AgTi2 (I4/mmm, #139), Pt-on-Ag substitution (Pt_Ag), substitution level 1/9 by SevenNet-l3i5 (machine-learned potential) (remark: doubtful: it relaxed to a cell whose proportions differ from the given one's by over 8%) -> energy of substitution -1.65 eV
Cr2ZnO4 (I41/amd, #141) by r2SCAN meta-GGA -> largest local spin magnetic moment μ_spin 2.405 Bohr magnetons
Al8Cu3PtNiCo3 (Pmm2, #25) by GGA-PBEsol -> calculated density 7.056 g cm⁻³, mean nearest-neighbour distance 2.486 Å, unit-cell edge length a 2.885 Å, unit cell dimension b 5.898 Å, c-axis lattice parameter 11.58 Å, mean separation ⟨d⟩ between platinum and its 14 closest neighbors 2.732 Å
ZnPb2O3 (P4mm, #99), In-on-Pb substitution (In_Pb) (site 3 of 4), 25% In doping by PBE0 -> calculated ε(lowest unoccupied) − ε(highest occupied) 1.043 eV, total spin magnetic moment of the cell 1 Bohr magnetons, largest local spin magnetic moment μ_spin 0.318 Bohr magnetons
beta1-ZnNi(110), d_slab = 7.7 Å by GGA-PBEsol -> electronic density of states near the Fermi level (within about 0.2 eV) 0.523 states/eV per atom
Li2Cs2BrCl3 (P-4m2, #115) by GGA-PBE -> calculated E_gap 4.58 eV
Bi2AgIrLu2 (R3m, #160), neutral Ir vacancy (V_Ir), 24-atom simulation cell, with respect to the elemental phases by GGA-PBE (remark: doubtful: it includes the strain energy of another functional's geometry) -> ΔE_f 0.98 eV
ScTaGa2Si2 (C2) by PET-OMAD-S (machine-learned potential) -> frequency of the lowest Γ-point optical mode (negative values denote imaginary frequencies) 98.07 cm⁻¹